Calculated properties

Compound, Space group, Method, Formation enthalpy [eV/atom]
Sr3CaAl2Ir2SbAsO6, Pc, DFT (r2SCAN), -2.38